DFT results

Calculations on the B-decorated (11-21)[1-100] symmetric tilt grain boundary in hcp Ru (1.19 solutes per nm² of boundary) with RPBE (remark: the same calculation in r2SCAN missed its lab check) yield a segregation energy from its most stable site in bulk Ru (negative if bound) (most stable site) of -0.32 eV.